Computed values

According to r2SCAN on r2SCAN+rVV10 geometries, a slab model of the orthorhombic Pca21 ZrO₂ (001) surface (free-standing, 6 cation layers) (polarization axis c, 1×2 in-plane supercell with 2 H⁺ bound to the negatively poled face and 2 OH⁻ to the positively poled face, 1 Ce replacing Zr per 53 Å² in the latter's outermost cation layer) (remark: the same calculation in r2SCAN+rVV10 missed its lab check) has a ΔE_seg(Ce) relative to the middle of the film, < 0 if favorable of -0.586 eV per Ce.